First-principles data

Ca₂BN₂Cl in R3̄m, gap: own, wavelength: 589, thickness: 500; r2SCAN with independent particles and r2SCAN's gap; ion-clamped dielectric constant within the independent-particle approximation (IPA): 3.59
silver zinc pyrophosphate in P4₂/mnm; r2SCAN with independent particles and HSE06's gap; ion-clamped dielectric constant within the independent-particle approximation (IPA): 2.92; Abbe's number: 57.7; α at λ = 589 nm: 0.00 per μm
Ag₃NaTe₄ in Pnma; r2SCAN+rVV10 with independent particles and HSE06's gap; ion-clamped dielectric constant within the independent-particle approximation (IPA): 12.30; polarization anisotropy of the absorption onset: 0.25 eV; maximum theoretical power conversion efficiency (PCE) of a solar absorber layer 30 nm thick: 14.5 %; α at λ = 589 nm: 42.16 per μm
Al2WO6 in P312; r2SCAN+rVV10 with independent particles and G0W0's gap; ion-clamped dielectric constant within the independent-particle approximation (IPA): 4.45
LaCdSbO in P4/nmm; r2SCAN with independent particles and r2SCAN's gap; ion-clamped dielectric constant within the independent-particle approximation (IPA): 11.13; polarization anisotropy of the absorption onset: 0.28 eV
MgSn₄O₈B₂ in P4̄; r2SCAN with independent particles and HSE06's gap; ion-clamped dielectric constant within the independent-particle approximation (IPA): 4.08; Abbe's number: 10.4; polarization anisotropy of the absorption onset: 0.29 eV; maximum theoretical power conversion efficiency (PCE) of a solar absorber layer 500 nm thick: 2.3 %; α at λ = 589 nm: 0.00 per μm
Zn₂NCl in Pna2₁; r2SCAN+rVV10 with independent particles and HSE06's gap; ion-clamped dielectric constant within the independent-particle approximation (IPA): 4.22; Abbe's number: 24.5; polarization anisotropy of the absorption onset: 0.10 eV; α at λ = 589 nm: 0.00 per μm
ZnK₂Te₂ in Ibam; an independent-particle absorption spectrum (r2SCAN+rVV10, shifted to HSE06's gap); ion-clamped dielectric constant within the independent-particle approximation (IPA): 4.81; Abbe's number: 11.2; polarization anisotropy of the absorption onset: 0.22 eV; computed blueshift of the optical absorption onset from the electronic band gap: 0.41 eV
SbCl4F in I-4; r2SCAN+rVV10 with independent particles and HSE06's gap; ion-clamped dielectric constant within the independent-particle approximation (IPA): 3.14; Abbe's number: 17.5; polarization anisotropy of the absorption onset: 0.08 eV; maximum theoretical power conversion efficiency (PCE) of a solar absorber layer 500 nm thick: 4.1 %; α at λ = 589 nm: 0.00 per μm
Ge₂ON₂ in Cmc2₁; r2SCAN with independent particles and HSE06's gap; ion-clamped dielectric constant within the independent-particle approximation (IPA): 3.59; Abbe's number: 39.2; polarization anisotropy of the absorption onset: 0.66 eV; α at λ = 589 nm: 0.00 per μm
KVMoO6 in Cc, gap: HSE06, wavelength: 589, thickness: 500; r2SCAN with independent particles and HSE06's gap; ion-clamped dielectric constant within the independent-particle approximation (IPA): 4.65
SrGe₂O in P6₃mc; r2SCAN with independent particles and r2SCAN's gap; ion-clamped dielectric constant within the independent-particle approximation (IPA): 10.58; polarization anisotropy of the absorption onset: 1.45 eV
Na5MgSnSb in R3m; r2SCAN+rVV10 with independent particles and r2SCAN+rVV10's gap; ion-clamped dielectric constant within the independent-particle approximation (IPA): 13.55; polarization anisotropy of the absorption onset: 0.27 eV
NiRb₂Cl₆ in I4/mmm; r2SCAN+rVV10 with independent particles and r2SCAN+rVV10's gap; ion-clamped dielectric constant within the independent-particle approximation (IPA): 22.88; polarization anisotropy of the absorption onset: 0.37 eV
CdLuCI in P3̄m1; r2SCAN+D4 with independent particles and r2SCAN+D4's gap; ion-clamped dielectric constant within the independent-particle approximation (IPA): 8.56; polarization anisotropy of the absorption onset: 0.20 eV
Sn₂Hg₃Rb₂F₁₂ in C2/m; r2SCAN+rVV10 with independent particles and HSE06's gap; ion-clamped dielectric constant within the independent-particle approximation (IPA): 3.11; polarization anisotropy of the absorption onset: 1.28 eV; α at λ = 589 nm: 0.00 per μm
Ba2InAlO5 in P63/mmc; r2SCAN with independent particles and HSE06's gap; ion-clamped dielectric constant within the independent-particle approximation (IPA): 3.40; Abbe's number: 34.6; polarization anisotropy of the absorption onset: 0.92 eV; α at λ = 589 nm: 0.00 per μm
TaMg₂N₃ in C2/m; an independent-particle absorption spectrum (r2SCAN, shifted to HSE06's gap); ion-clamped dielectric constant within the independent-particle approximation (IPA): 7.01; polarization anisotropy of the absorption onset: 0.32 eV; computed blueshift of the optical absorption onset from the electronic band gap: 1.08 eV
W₂O₅Cl₂ in Fmm2; an independent-particle absorption spectrum (r2SCAN+D4, shifted to HSE06's gap); ion-clamped dielectric constant within the independent-particle approximation (IPA): 4.74; Abbe's number: 12.2; polarization anisotropy of the absorption onset: 0.19 eV; α at λ = 350 nm: 5.57 per μm; computed blueshift of the optical absorption onset from the electronic band gap: 0.18 eV
LaSr₃SbTe₃ in P4/mmm; r2SCAN+rVV10 with independent particles and HSE06's gap; ion-clamped dielectric constant within the independent-particle approximation (IPA): 8.52; polarization anisotropy of the absorption onset: 1.11 eV; maximum theoretical power conversion efficiency (PCE) of a solar absorber layer 500 nm thick: 14.2 %; α at λ = 589 nm: 10.68 per μm
AlHS₂ in Cc, gap: HSE06, wavelength: 589, thickness: 500; r2SCAN with independent particles and HSE06's gap; ion-clamped dielectric constant within the independent-particle approximation (IPA): 4.07
SnGaSrH in P3m1; r2SCAN with independent particles and G0W0's gap; ion-clamped dielectric constant within the independent-particle approximation (IPA): 12.68
ZnLaPO in P4/nmm; r2SCAN with independent particles and r2SCAN's gap; ion-clamped dielectric constant within the independent-particle approximation (IPA): 8.68; polarization anisotropy of the absorption onset: 0.60 eV
Li2MgGeS4 in I-4, gap: own, wavelength: 589, thickness: 500; r2SCAN with independent particles and r2SCAN's gap; ion-clamped dielectric constant within the independent-particle approximation (IPA): 4.56
SnOF₂ in C2/c; r2SCAN+rVV10 with independent particles and HSE06's gap; ion-clamped dielectric constant within the independent-particle approximation (IPA): 2.77; Abbe's number: 40.1; polarization anisotropy of the absorption onset: 1.03 eV; α at λ = 589 nm: 0.00 per μm
ZrRb₂As₂ in Ibam, gap: HSE06, wavelength: 589, thickness: 500; r2SCAN+rVV10 with independent particles and HSE06's gap; ion-clamped dielectric constant within the independent-particle approximation (IPA): 6.57
As₈O₄ in I4̄2m; r2SCAN with independent particles and HSE06's gap; ion-clamped dielectric constant within the independent-particle approximation (IPA): 6.98; polarization anisotropy of the absorption onset: 0.38 eV; maximum theoretical power conversion efficiency (PCE) of a solar absorber layer 500 nm thick: 19.5 %; α at λ = 589 nm: 1.98 per μm
SbO₅As in P2₁2₁2₁; an independent-particle absorption spectrum (r2SCAN+rVV10, shifted to HSE06's gap); ion-clamped dielectric constant within the independent-particle approximation (IPA): 3.08; long-wavelength birefringence in the independent-particle approximation: 0.022; zero-frequency IPA refractive index n(0): 1.76; Abbe's number: 41.2; polarization anisotropy of the absorption onset: 0.16 eV; computed blueshift of the optical absorption onset from the electronic band gap: 0.58 eV
Ca2SbN3 in C2/m; an independent-particle absorption spectrum (r2SCAN, shifted to HSE06's gap); ion-clamped dielectric constant within the independent-particle approximation (IPA): 6.23; polarization anisotropy of the absorption onset: 0.13 eV; computed blueshift of the optical absorption onset from the electronic band gap: 0.09 eV
Mg₂SrN₂ in P3̄m1; r2SCAN with independent particles and HSE06's gap; ion-clamped dielectric constant within the independent-particle approximation (IPA): 5.02; Abbe's number: 11.0; polarization anisotropy of the absorption onset: 0.03 eV; maximum theoretical power conversion efficiency (PCE) of a solar absorber layer 500 nm thick: 5.3 %; α at λ = 589 nm: 0.00 per μm
AgSr₂As₂H in P3m1; r2SCAN with independent particles and r2SCAN's gap; ion-clamped dielectric constant within the independent-particle approximation (IPA): 11.56; polarization anisotropy of the absorption onset: 1.50 eV
LiCa3NbN4 in I41/a; r2SCAN with independent particles and HSE06's gap; ion-clamped dielectric constant within the independent-particle approximation (IPA): 5.03; Abbe's number: 11.9; polarization anisotropy of the absorption onset: 0.25 eV; maximum theoretical power conversion efficiency (PCE) of a solar absorber layer 500 nm thick: 3.8 %; α at λ = 589 nm: 0.00 per μm